Crystal	Space group	System	Theory	Result
TlInAs2	P-4m2	-	r²SCAN+rVV10	formation energy -0.13 eV atom⁻¹
Li2CrF5 (lithium chromium fluoride)	C2/m, #12	-	r²SCAN+U	formation energy -3.07 eV atom⁻¹
La3GaN (lanthanum gallium nitride)	R-3c, #167	-	r2SCAN	r2SCAN resistivity of a square wire of width 8 nm at 300 K 89.4 μΩ cm
Mn3B4	Immm	-	PBEsol	mean spin polarization of the phonon-limited electrical conductivity -36 %; largest phonon-limited transport spin polarisation along any direction 54 %; unsigned mean current spin polarisation with phonon scattering alone 36 %; electron-phonon resistivity at 300 K along the direction of highest conductivity 28.51 μΩ cm
GeOF2	Cc, #9	-	the Bethe-Salpeter equation (on r²SCAN's bands)	lowest singlet exciton binding energy from the Bethe–Salpeter equation 1.071 eV; energy separation from S1 to the first bright excitonic state 0.000 meV; total oscillator strength density of the lowest-lying bright exciton 0.13 per nm³; exciton singlet–triplet splitting 313.9 meV
GeSb2O6	P312, #149	-	r2SCAN	DOS effective mass of electrons mde 0.42 mₑ; electron effective mass in the lightest direction 0.39 mₑ; heaviest principal electron mass 0.54 mₑ; interband spacing to the next-higher band at the electron band edge 1.72 eV; DOS effective mass md* for holes 0.89 mₑ; smallest principal effective mass of holes 0.45 mₑ
AuSbTe	P3m1, #156	-	r²SCAN+D4	cell volume per atom 25.3 Å3/atom
ordered Si3I0.5Br0.5	P21/m, #11	NSP calculation	r²SCAN+D4	cell volume per atom 24.4 Å3/atom
RbGeBrF3	P1, #1	-	r2SCAN	cell volume per atom 21.3 Å3/atom
Li3BeAsS	P4/nmm	-	r2SCAN	cell volume per atom 14.5 Å3/atom
ZnAl2S4	R3m	-	r²SCAN+rVV10	formation energy -1.09 eV atom⁻¹
K2NaBP2	Immm, #71	-	r2SCAN	pressure coefficient of the mean refractive index 14.34 10⁻³ per GPa; max. stress optical coefficient (SOC) 77.53 per TPa; maximum acousto-optic figure of merit M2 for longitudinal waves 23.4 10⁻¹⁵ s³/kg